unsupported (011) nanosheet comprising 8 cationic layers of orthorhombic Pbcn-ZrO2, indexed in a 5.0 × 5.6 × 5.2 Å basis, double-sided H2O adsorption, 3 per side per 38 Å² cell
functional: r2SCAN+rVV10
remark: not checked against measurements; the Pbcn crystal isn't quite a minimum; sensitive to the arrangement of H
d_1,2 (cation layers numbered from the higher-E_vac surface): 1.872 Å
d_2,3 (cation layers numbered from the higher-E_vac surface): 1.928 Å
d_3,4 (cation layers numbered from the higher-E_vac surface): 1.921 Å
d_4,5 (cation layers numbered from the higher-E_vac surface): 1.909 Å
d_5,6 (cation layers numbered from the higher-E_vac surface): 1.914 Å
d_6,7 (cation layers numbered from the higher-E_vac surface): 1.942 Å